Simulation summary

Compound  System  Method  Remark  E_elec(products) − E_elec(reactants) [eV]  Free energy change of the reaction at 200 °C, 1 bar of each gas [eV]  Free energy change of the reaction at 300 °C, 1 bar of each gas [eV]  Free energy change of the reaction at 400 °C, 1 bar of each gas [eV]
Mo(C6H6)2(g) + 2 SiH4(g) → MoSi2(s) + C6H6(g) + 3 C2H2(g) + 4 H2(g)  -  r2SCAN+rVV10//rev-vdW-DF2  this method missed its lab check, putting depositions too far uphill  4.16  0.39  -0.32  -1.04
the reaction ZrF4(g) + 2 Si2Cl6(g) + 6 H2(g) → ZrSi2(s) + 2 SiF2(g) + 12 HCl(g)  -  r2SCAN+rVV10//rev-vdW-DF2  this method missed its lab check, putting depositions too far uphill  12.31  8.49  7.72  6.96
reaction Hf(CH3O)(MeCp)2(CH3)(g) + SiH4(g) → HfSi(s) + 2 cyclo[C(CH2)CHCHCHCH](g) + HCHO(g) + 3 H2(g) + CH4(g)  -  r2SCAN+rVV10//rev-vdW-DF2  this method missed its lab check, putting depositions too far uphill  5.55  1.86  1.19  0.53
the reaction 3/2 [Al(N(CH3)2)3]2(g) + Ni(CH2CHCH2)Cp(g) → NiAl(s) + Al(N(CH3)2)2Cp(g) + Al(CH2CHCH2)(N(CH3)2)2(g) + 5 CH3NCH2(g) + 5/2 H2(g)  -  optB88-vdW//rev-vdW-DF2  this method missed its lab check, putting depositions too far uphill  8.55  1.97  0.81  -0.37
the reaction Co(iPr-amd)2(g) + 24 H2O(g) → Co(s) + 12 CO2(g) + 4 HCN(g) + 39 H2(g)  iPr-amd: N,N'-diisopropylacetamidinate  optB88-vdW//rev-vdW-DF2  this method missed its lab check, putting depositions too far uphill  19.96  -4.55  -8.09  -11.73
the reaction Co(acac)2(g) + 2/3 Si3H8(g) → CoSi2(s) + 6/5 CH2CCCCH2(g) + 4 CO(g) + 109/15 H2(g)  acac: acetylacetonate  optB88-vdW//rev-vdW-DF2  this method missed its lab check, putting depositions too far uphill  8.80  0.27  -1.19  -2.67
deposition of Mo(s) from MoBr4(g) and 3/2 H2(g), releasing 1/2 Br2(g) and 3 HBr(g)  -  rev-vdW-DF2  this method missed its lab check, putting depositions too far uphill  1.26  0.66  0.54  0.42
reaction Ti(CH3)Cl3(g) + Si2H6(g) → TiSi2(s) + H2(g) + CH4(g) + 3 HCl(g)  -  rev-vdW-DF2  this method missed its lab check, putting depositions too far uphill  0.74  -0.69  -0.99  -1.29